Computed values

At the PBEsol level, Mg4ZnS4Te (I-4) shows a minimum optical phonon frequency ω_min at the Γ point (imaginary modes negative) of 84.32 1/cm.